α-quartz SiO2(0001) with 9.7 geminal silanols per nm², one impact of a neutral 50 eV Ar atom, incident along the normal, aimed at a point 0.1 Å from the highest Si atom, on a line that passes 1.36 Å from O at the top and 1.42 Å from O 0.2 Å below the top, slab at 0 K by r2SCAN molecular dynamics (remark: the total energy wasn't well conserved; one trajectory, not a mean) → greatest recoil energy of any of the slab's Si atoms 13.81 eV, greatest recoil energy of any of the slab's O atoms 7.26 eV, greatest recoil energy of any of the slab's H atoms 0.96 eV